DFT results

formula & space group & functional & atomic volume [Å³/atom] \\
\hline
LiPt$_3$Sn$_2$ & P-3m1 & r2SCAN meta-GGA & 16.9 \\
Ba$_4$SbAsO & I4mm & r2SCAN+rVV10 & 34.5 \\
YBiTe & P4/nmm & rev-vdW-DF2 & 29.6 \\
LaSnI5 & Cmcm & r2SCAN+rVV10 & 43.7 \\